Computed values

Formula  Space group  System  Functional  Remark  Result
Ru(0001)-(2×2)-O surface (0.25 ML, hcp sites)  -  reaction InMe3 → InMe2* + Me* (dissociative adsorption), cell cross-section 1.01 nm² parallel to the surface  r2SCAN+rVV10  this method missed its lab check on barriers; a barrierless path may exist; a higher saddle may lie on the way; the saddle covers only a later part of the step; the saddle covers only part of the step; the saddle may be that of another motion  reverse barrier 0.16 eV
sphalerite-structure AlN:(In,La) with 4.17 at.% In and 4.17 at.% La relative to all cations  -  zero external stress, random alloy modelled by one Al$_{44}$In$_{2}$La$_{2}$N$_{48}$ SQS  DFT (LDA)  not checked against measurements  a lattice parameter 4.413 angstrom
bond-breaking step CH$_{3}$CH$_{2}$OH* → CH$_{2}$CH$_{2}$OH* + hydrogen adatom on molybdenum (110) with a preadsorbed (CH$_{3}$)$_{3}$CN density of 2.9 nm⁻²  -  1.75 nm² of surface per periodic cell  harmonic transition-state theory on r2SCAN+rVV10//rev-vdW-DF2  the same calculation in rev-vdW-DF2 missed its lab check on clean surfaces' barriers  base-10 logarithm of the forward reaction rate constant in s⁻¹ at 200 °C 2.5; base-10 logarithm of the forward reaction rate constant in s⁻¹ at 300 °C 4.1; base-10 logarithm of the forward reaction rate constant in s⁻¹ at 400 °C 5.3; log10 of the reverse rate constant in s⁻¹ at 300 °C, per site at unit coverages 0.3; log10 of the reactive uptake coefficient at 300 °C, excluding site blocking by the layer -6.3
gaseous YCl(NHtBu)  -  name: (tert-butylamido)chloroyttrium  ωB97M-V//ωB97X-D3(BJ)  not checked against measurements  AEA 1.13 eV
wurtzite ZnO(10$\bar{1}$0) hydroxylated to 3.0 terminal and 3.0 bridging OH plus 3.0 adsorbed H$_{2}$O per nm²  -  Ti atom (in C9H21O3Ti; bonded to 3 O, and to O of the surface) of the adsorbed product of the step O-H* + Ti(OiPr)4 → O-Ti(OiPr)3* + iPrOH, adsorbate coverage of 0.75 per nm²  r2SCAN ΔSCF on r2SCAN+rVV10 geometries  not checked against measurements; the product may have lower forms; less sure, as electrons probably drifted into a level that the hole pulls down; less sure for a transition metal in a compound  core-level Ti 2p3/2 binding-energy shift (relative to Ti bonded to 4 O in gaseous Ti(OiPr)4) -0.95 eV; final-state (screening) part of the Ti 2p3/2 shift (relative to Ti bonded to 4 O in gaseous Ti(OiPr)4) -0.79 eV
first intermediate in the aqueous cleavage of the Si-O bond of SiF3-OZr(OH)3 (a cluster model of a silicate of Zr) by HF  -  3 further explicit waters, etchant at 1 mol/L, associative path; at this point: adduct  ωB97M-V/SMD//B3LYP-D4  -  Wiberg bond index of the Si–O bond to the leaving group 0.76; q$_{IAO}$(central Si) 2.03 e; leaving O atom charge (IAO) -0.94 e
Ir(acac)(CO)2 adsorbed on Ir(211) precovered with 7.7 CO per nm²  -  1.82 nm² cell, acac: acetylacetonate  rev-vdW-DF2  an adsorbed state may be short-lived; it may split as it lands  shortest Ir_ads–Ir_surf distance 2.62 angstrom; d(O_ads–Ir_surf), shortest 2.14 angstrom; d(C_ads–Ir_surf), shortest 1.98 angstrom; max. C-C bond length (adsorbate) 1.50 angstrom; max. C-O bond length (adsorbate) 1.28 angstrom; Ir-O bond length of the adsorbed species 2.15 angstrom
amorphous oxide of In and Ga in the atomic ratio 2:1  -  In atom (bonded to 6 O at 2.08 to 2.44 Å) (the higher in coupling of 2 such), undefected host, quenched structure no. 6  HSE06 on r2SCAN geometries  such values missed their lab check, which had only other elements; a learned potential made the glass; the sign means little, as η is near 1  ¹¹⁵In quadrupolar coupling constant C_Q 297 MHz
H/Si(001)-(2×1) (fully covered apart from the reacting sites)  -  band of the antisymmetric deformation of GeH3 bonded to Si (mixed with the antisymmetric deformation of GeH3 bonded to Sn; 2 modes per cell) at the reacting site after the step Ge2H6(g) → GeH3* + GeH3* (at the two atoms of one dimer (bare Si and bare Sn)), cell covering 2.4 square nanometres  DFT (PBEsol)  not checked against measurements; the product may have lower forms; rough, from few k-points  I$_{IR}$ per cell (in-plane, x + y) 63 km/mol
gas-phase dissociative ionization e⁻ + BH(tBu)2 → BH(tBu) + tBu⁺ + 2 e⁻  -  -  ωB97M-V//ωB97X-D3(BJ)  not checked against measurements  thermochemical onset at 0 K 10.65 eV
Ru$_{45}$Mo$_{30}$N$_{25}$ in the amorphous state  -  liquid-quenched  r2SCAN on PBEsol geometries  a learned potential made the glass  approximate fractional Ru character of the projected DOS at ε$_{F}$ 63 %; approximate fractional Mo character of the projected DOS at ε$_{F}$ 33 %; approximate fractional N character of the projected DOS at ε$_{F}$ 4 %
the reaction Ru(dmbd)(CO)3* → Ru(dmbd)(CO)2* + CO* on Al-terminated RuAl(100) precovered with 1.2 dmbd per nm²  -  1.61 nm² cell, dmbd: 2,3-dimethylbutadiene  RPBE//rev-vdW-DF2  the barrier may be far too high, as the path may not begin at the reactant's lowest pose; the saddle has no imaginary mode on a rigid slab; it binds differently on the clean surface  transition-state destabilization relative to the clean surface, both energies referenced to the gas (positive = less stable) 0.73 eV
ZrC  Fm-3m  Ag migration by the vacancy mechanism, on C's site, paired with a vacancy of C  DFT (r2SCAN)  -  Q$_{B}$(Ag, TS) from Bader charge analysis -0.77 e; magnetic moment of Ag at the transition state 0 Bohr magnetons; relaxation volume at the saddle point 22.5 Å3; shortest Ag-C interatomic distance at the saddle point 2.30 angstrom; shortest Ag-Zr interatomic distance at the saddle point 2.57 angstrom
bare Ag(111) surface  -  surface Ag atom (bonded to H and 9 Ag; 0.1 Å above the adsorbate-free surface's top heavy atom; one of 2 alike) beside the adsorbed product of the step N2H4 → NHNH2* + H* (N2H4 dissociates at a bond to H), adsorbate coverage of 0.87 per nm²  RPBE ΔSCF on r2SCAN+rVV10 geometries  the product may have lower forms  Ag 3d5/2 binding energy (referenced to the Fermi level, calibrated to one measured line) 368.26 eV; Ag 3d5/2 chemical shift referenced to the substrate's own Ag 3d5/2 line -0.05 eV
Aurivillius-phase strontium bismuth tantalate  Cmc2$_{1}$  Mn$_{\mathrm{Sr}}$, best-case growth conditions for incorporation, μ_Mn = -2.02 eV and μ_Sr = -5.01 eV with the elemental standard states as zero  r2SCAN with HSE06 band edges  not checked against measurements  defect formation energy ΔH$_{D}$,q (q = +4, E$_{F}$ = E$_{V}$) -3.18 eV; defect formation energy ΔH$_{D}$,q (q = +3, E$_{F}$ = E$_{V}$) -2.69 eV; defect formation energy ΔH$_{D}$,q (q = +2, E$_{F}$ = E$_{V}$) -1.90 eV; defect formation energy ΔH$_{D}$,q (q = +1, E$_{F}$ = E$_{V}$) -0.79 eV; defect formation energy ΔH$_{D}$,q (q = 0, E$_{F}$ = E$_{V}$) 1.08 eV; formation energy for E$_{F}$ in the middle of the band gap 1.08 eV
amorphous InGaZnO$_{4}$ surface model (OH coverage = 6.9 nm⁻²)  -  band of the bend of OH bonded to Ga and In (the 2nd highest in wavenumber of 3 such; one mode per cell) at the reacting site after the step O-H* + AlMe3 → O-AlMe2* + CH4, cell covering 1.2 square nanometres  rev-vdW-DF2  such values missed their lab check in r2SCAN+rVV10; one small patch, and a learned potential made the glass; the product may have lower forms  ν̃_harm 802 cm-1
amorphous In-Ga-Zn oxide (In:Ga:Zn = 4:1:1)  -  O atom (bonded to 2 In, 1 Ga and 1 Zn at 1.89 to 2.35 Å), defect-free, quenched sample 5  HSE06 on r2SCAN geometries  such values missed their lab check; a learned potential made the glass  ¹⁷O C_Q -1.40 MHz
V_O near the orthorhombic HfO$_{2}$(100)/amorphous Al$_{2}$O$_{3}$ interface  -  mixed Al/Hf coordination (2 Al, 2 Hf), 0.1 Å inside a-Al$_{2}$O$_{3}$ from interface 2  HISS  one site in one model; shallow levels aren't counted; a lower structure may be missing  preferred charge state with E$_{F}$ at the top of the valence band of orthorhombic HfO$_{2}$ 2 e; thermodynamically stable charge state at E$_{F}$ = E$_{CBM}$ of orthorhombic HfO$_{2}$ -2 e
a-Ga-Zn-O (Ga:Zn = 1:2) containing an O_i defect  -  mean value over the sites  DD-PBE0  a learned potential made the glass; not checked against measurements, and a related check on crystals missed  (0/2-) CTL below the CBM 1.85 eV; (0/2-) CTL above the VBM 2.13 eV
rutile tin dioxide  P4$_{2}$/mnm  Cd$_{\mathrm{Sn}}$, charge 0, spin 1, about D2h symmetry, nucleus: O with 2 Sn at 2.04 Å and 1 Cd at 2.12 Å, 3.02 Å from the atom with the most spin, mean of 2 alike  DD-PBE0 on HSE06 geometries  -  isotropic part of the ¹⁷O hyperfine tensor -23.3 MHz; ¹⁷O anisotropic HFCC A$_{aniso}$ (A∥ = A$_{iso}$ + 2A_aniso) -19.2 MHz; quadrupolar coupling constant χ of oxygen-17 8.35 MHz; site spin magnetisation (Voronoi-cell integration) 0.229 electrons
Si$_{2}$Cl$_{6}$ on Si-terminated PtSi(011) (cell axes b < a < c) pre-covered with 17.7 Pt/nm²  -  1.58 nm² of surface per periodic cell  optB88-vdW//rev-vdW-DF2  the same calculation in rev-vdW-DF2 missed its lab check on clean surfaces; it binds differently on the clean surface  ΔΔE_ads vs. clean surface (positive = weaker binding) -0.26 eV
bare monoclinic HfO$_{2}$ ($\bar{1}$11) slab  -  band of the rock of CH3 bonded to Si (the highest in wavenumber of 3 such; 3 modes per cell) at the reacting site after the step SiMe3Cl → SiMe3* + Cl*, cell covering 1.3 square nanometres  rev-vdW-DF2  such values missed their lab check in r2SCAN+rVV10; the product may have lower forms  intensity-weighted band centre (harmonic) 837 cm-1
gaseous GaMe(NHtBu)  -  name: (tert-butylamido)(methyl)gallium  G0W0@ωB97X-D3(BJ)//ωB97X-D3(BJ)  not checked against measurements  electron binding energy of occupied level 1, numbered downward from the highest with degenerate levels taken together 7.3 eV; electron binding energy of occupied level 2, numbered downward from the highest with degenerate levels taken together 8.6 eV; electron binding energy of occupied level 3, numbered downward from the highest with degenerate levels taken together 10.2 eV; electron binding energy of occupied level 4, numbered downward from the highest with degenerate levels taken together 10.7 eV; electron binding energy of occupied level 5, numbered downward from the highest with degenerate levels taken together 11.8 eV; electron binding energy of occupied level 6, numbered downward from the highest with degenerate levels taken together 12.0 eV
orthorhombic silicon carbodiimide nitride  Aea2  Pd$_{\mathrm{Si}}$  hybrid DFT (HSE06)  a charge may not be stable; the carriers may be the host's own  lowest stable charge state -4 e
BPSG (Si$_{28}$B$_{6}$P$_{4}$O$_{75}$ model, Si:B:P = 14:3:2)  -  reaction B-O + CH3OH → B-OCH3 + H-O of one molecule with one B-O bond, 1.37 Å B–O bond, the one site taken for a low TS, attacked B neighbours 3 O, leaving O neighbours 1 B and 1 Si, 125° to the bond, IS with the molecule adjacent  r2SCAN+rVV10  the glass is a bond-switching model  distance between the attacked B and the leaving O 1.43 angstrom; d(B–O) between the attacked atom and the O from the molecule 1.69 angstrom; interatomic distance between the reacting molecule's O and the migrating H 0.97 angstrom; distance between the leaving-group oxygen and the transferring hydrogen 2.37 angstrom
Si$_{2}$H$_{6}$* dissociation to 2 SiH$_{3}$* on CoSi(100) (mixed Co/Si termination) with a CH$_{2}$CHCH$_{2}$ coverage of 3.4 nm⁻²  -  1.17 nm² of surface per periodic cell  harmonic transition-state theory on rev-vdW-DF2  this method missed its lab check on clean surfaces' barriers; the layer rearranges into a higher form than its reference, and a lower one may exist; an adsorbed state may be short-lived; it may split as it lands; only an estimate, as no saddle converged  base-10 logarithm of the forward reaction rate constant in s⁻¹ at 200 °C 2.7; base-10 logarithm of the forward reaction rate constant in s⁻¹ at 300 °C 4.5; base-10 logarithm of the forward reaction rate constant in s⁻¹ at 400 °C 5.7
interstitial C near the interface of Al2O3 on 4H-SiC(0001)  -  1.0 Å into the amorphous Al2O3 from interface 1, the Si face, (0001), of 4H-SiC against Al2O3, bonded to 1 O + 1 Si at charge +2, bonded to 1 Al + 1 H + 1 O + 1 Si at charge -2  DFT (r2SCAN)  one site in one model; the glass itself may hold the carrier; includes a wider rearrangement of the stack; the defect moves or rebonds away from this site; not converged with the cell's size; the same calculation in HSE06 missed its lab check  position of the -1/-2 charge transition level relative to the valence-band maximum of 4H-SiC 2.23 eV
amorphous oxide of Ga and Zn in the atomic ratio 5:1  -  O atom (bonded to 3 Ga at 1.86 to 2.09 Å), undefected host, quenched structure no. 8  HSE06 on r2SCAN geometries  such values missed their lab check; a learned potential made the glass  ¹⁷O C_Q 4.99 MHz
amorphous oxide of In and Zn in the atomic ratio 1:3  -  O atom (bonded to 1 In and 3 Zn at 1.98 to 2.33 Å), undefected host, quenched structure no. 5  HSE06 on r2SCAN geometries  such values missed their lab check; a learned potential made the glass  ¹⁷O C_Q 2.81 MHz
H substituted for a single top-layer Si atom at the Ru/Si-terminated (110) face of CsCl-structured RuSi  -  H in a side position in the vacancy, including vacancy formation  r2SCAN+rVV10 on rescaled rev-vdW-DF2 geometries  the same calculation in rev-vdW-DF2 missed its lab check on pure metals  substitutional formation energy of H on the Si site relative to ½ H$_{2}$(g) and bulk Si 1.63 eV; segregation energy relative to the equivalent site 4.2 Å below the surface (negative if this site is favored) -0.20 eV
gas-phase abstraction Ru(Me-amd)2(CO)2 + OH → Ru(CH3NC(CH2)NCH3)(Me-amd)(CO)2 + H2O  -  Me-amd: N,N'-dimethylacetamidinate  r2SCAN-D4//ωB97X-D3(BJ)  the same calculation in ωB97M-V missed its lab check on activation energies  ΔH‡(298 K) relative to separated reactants on the doublet surface -37.0 kJ mol⁻¹
aqueous Si-O scission with the H$_{3}$PO$_{4}$/H$_{3}$O⁺ pair as the etchant (Si(OH)F$_{2}$-OSiH$_{3}$ cluster for SiO$_{2}$)  -  3 additional explicit water molecules, 1 M preassociated etchant, associative pathway  LC-ωPBE-D3(BJ)/SMD//B3LYP-D4  this method missed its lab check  G(reactant complex) − G(separated reactants) at 25 °C 27.5 kJ mol⁻¹; free energy of the Si–O bond-forming transition state TS1 relative to the isolated reactants at 25 °C 45.5 kJ mol⁻¹; Gibbs energy change from the separated reactants to the first intermediate (adduct) at 25 °C 34.1 kJ mol⁻¹; ΔG‡(TS2, H transfer) measured from the separated reactants at 25 °C 58.1 kJ mol⁻¹; Gibbs free energy of the second intermediate (adduct) relative to the separated reactants at 25 °C 58.4 kJ mol⁻¹; ΔG(separated reactants → Si-O cleavage TS3) at 25 °C 64.9 kJ mol⁻¹